Simulation summary

Q: What does r2SCAN give for MgPtF6 (space group R-3)?
A: The cohesive energy with spin-orbit coupling is 3.96 eV/atom.

Q: What does r2SCAN give for CaWO4 (space group P2/c)?
A: The cohesive energy with spin-orbit coupling is 6.34 eV/atom.

Q: What does r2SCAN give for CuPtPS2 (space group Cmc2_1)?
A: The cohesive energy with spin-orbit coupling is 4.20 eV/atom.

Q: What does r2SCAN+rVV10 give for TaS4 (space group C2/c)?
A: The cohesive energy with spin-orbit coupling is 4.72 eV/atom.

Q: What does r2SCAN+rVV10 give for tungsten oxytetrachloride (space group I4)?
A: The cohesive energy with spin-orbit coupling is 4.09 eV/atom.

Q: What does r2SCAN give for CaLa2HfO6 (space group P21/c)?
A: The cohesive energy with spin-orbit coupling is 6.97 eV/atom.

Task: estimate the r2SCAN result for tricalcium tungstate (space group R-3).
Answer: cohesive energy with spin-orbit coupling 6.15 eV/atom

Q: What does r2SCAN give for ordered Hf0.5Ti0.5O2 (space group I-4m2)?
A: The cohesive energy with spin-orbit coupling is 7.19 eV/atom.

Q: What does r2SCAN give for weberite-type La3TaO7 (space group Cmcm)?
A: The cohesive energy with spin-orbit coupling is 7.18 eV/atom.

Task: estimate the r2SCAN result for Mg6HfO8 (space group Fm-3m).
Answer: cohesive energy with spin-orbit coupling 5.62 eV/atom

Task: estimate the r2SCAN result for CuTaO3 (space group C2/m).
Answer: cohesive energy with spin-orbit coupling 6.26 eV/atom

Q: What does r2SCAN+rVV10 give for Rb2PtS2 (space group Immm)?
A: The cohesive energy with spin-orbit coupling is 3.76 eV/atom.

In the lab, HfF4 (C2/c) shows a cohesive energy of 5.97 eV per atom (heats of formation).
Task: estimate the r2SCAN result for HfF4 (space group P42/m).
Answer: cohesive energy with spin-orbit coupling 5.98 eV/atom

Task: estimate the r2SCAN result for CaPtIrO6 (space group P-31c).
Answer: cohesive energy with spin-orbit coupling 4.74 eV/atom

Task: estimate the r2SCAN result for Ca3Ta2O8 (space group C2/c).
Answer: cohesive energy with spin-orbit coupling 6.66 eV/atom

Q: What does r2SCAN give for ZnHfO3 (space group R-3c)?
A: The cohesive energy with spin-orbit coupling is 6.06 eV/atom.

Q: What does r2SCAN give for Ca2Ir2O7 (space group Fd-3m)?
A: The cohesive energy with spin-orbit coupling is 5.17 eV/atom.

Task: estimate the r2SCAN result for Al2WO6 (space group P-31m).
Answer: cohesive energy with spin-orbit coupling 6.36 eV/atom

Q: What does r2SCAN give for Ta12WO33 (space group C2)?
A: The cohesive energy with spin-orbit coupling is 7.19 eV/atom.

Q: What does r2SCAN give for Rb3NaW2O8 (space group P-3m1)?
A: The cohesive energy with spin-orbit coupling is 5.30 eV/atom.

Q: What does r2SCAN give for ordered Hf0.75Zr0.25O2 (space group P1)?
A: The cohesive energy with spin-orbit coupling is 7.63 eV/atom.

Q: What does r2SCAN give for Ca7CuPt2O12 (space group C2)?
A: The cohesive energy with spin-orbit coupling is 5.21 eV/atom.

Task: estimate the r2SCAN result for ordered Hf0.5Zr0.5O2 (space group I4_1/a).
Answer: cohesive energy with spin-orbit coupling 7.56 eV/atom

Task: estimate the r2SCAN result for calcium hafnate (space group Imma).
Answer: cohesive energy with spin-orbit coupling 6.95 eV/atom